First-principles data

Compound & System & Method & Remark & Result \\
\hline
isolated slab with 8 metal-atom layers built from bulk ferroelectric Pca21 ZrO$_{2}$ in the (101) orientation & polar axis c, in-plane lattice relaxed, with areas as cut, with 1 × (OH⁻ added on the positive face and H⁺ added on the negative face) per 37 Å² cell & HSE06 on r2SCAN+rVV10 geometries & this method missed its lab check; sensitive to the arrangement of H; the k-mesh can miss a band edge & E$_{vac}$ − E$_{VBM}$(bulk) at the positive polar surface 6.88 eV; ionization energy (IE) from the bulk VBM at the face with negative polarization charge 6.92 eV \\
self-supporting (110)-cut sheet of tetragonal anatase (I41/amd) TiO$_{2}$ made up of 12 layers of cations & H$_{2}$O uptake: 1 per 25 Å² per face & r2SCAN+rVV10 & not checked against measurements; sensitive to the arrangement of H; the k-mesh can miss a band edge & two-surface average ionization energy (IE) 7.76 eV; electron affinity averaged over both surfaces 5.03 eV; calculated energy band gap (counting any surface states) 2.7 eV \\
isolated slab with 7 metal-atom layers built from bulk P21/c HfO$_{2}$ in the (110) orientation & clean slab & one-shot HSE06 on r2SCAN+rVV10 orbitals and geometries & not checked against measurements; the k-mesh can miss a band edge & ionisation potential referenced to the higher of the two faces' vacuum levels 6.49 eV; ionisation potential referenced to the lower of the two faces' vacuum levels 6.44 eV; electron affinity (EA) at the higher-vacuum-level face 1.56 eV; electron affinity of the surface with the lower vacuum level 1.51 eV; calculated energy band gap (counting any surface states) 4.9 eV \\
free-standing rock-salt (Fm-3m) AlN(100) slab with 6 cation layers & clean slab & one-shot HSE06 on r2SCAN+rVV10 orbitals and geometries & this method missed its lab check; the k-mesh can miss a band edge & IP (bulk VBM, average of both sides) 5.39 eV \\
a free-standing (001) film of 6 cation layers cut from polar orthorhombic (Pca21) Hf0.5Zr0.5O2 & polar axis c, Hf and Zr in alternate planes, at -3% biaxial strain, with 1 × (OH⁻ added on the positive face and H⁺ added on the negative face) per 25 Å² cell & r2SCAN+rVV10 & not checked against measurements; sensitive to the arrangement of H; the k-mesh can miss a band edge & ionization energy I at the face with positive polarization charge 6.02 eV; IP (P⁻ surface) 6.65 eV; P+ surface electron affinity 2.81 eV; EA of the negatively polarized surface 3.44 eV; calculated energy band gap (counting any surface states) 3.2 eV \\
unsupported 6-cation-layer slab model of the rutile (P42/mnm) SnO$_{2}$ (101) surface & 27 Å² surface cell, 1 × (one O swapped for 2 F) on each of the top and bottom faces & r2SCAN+rVV10 & not checked against measurements; the k-mesh can miss a band edge & two-surface average ionization energy (IE) 9.10 eV; electron affinity averaged over both surfaces 7.20 eV; calculated energy band gap (counting any surface states) 1.9 eV \\
freestanding (10$\bar{1}$0)-oriented film of wurtzite GaN (P63mc, 6 cation layers thick) & (2×1) surface cell of 33 Å², 2 NH$_{3}$ adsorbed per side & one-shot HSE06 on r2SCAN+rVV10 orbitals and geometries & not checked against measurements; sensitive to the arrangement of H; the k-mesh can miss a band edge & two-surface average ionization energy (IE) 5.97 eV; electron affinity averaged over both surfaces 2.43 eV; calculated energy band gap (counting any surface states) 3.5 eV \\
a free-standing (-201) film of 6 cation layers cut from β (C2/m) Ga2O3 & indexed on a 12.2 × 3.0 × 5.8 Å cell, 2×1 cell, with 2 HF taken up on each face per 45 Å² cell & r2SCAN+rVV10 & not checked against measurements; sensitive to the arrangement of H; the k-mesh can miss a band edge & two-surface average ionization energy (IE) 7.11 eV; electron affinity averaged over both surfaces 3.86 eV; calculated energy band gap (counting any surface states) 3.2 eV \\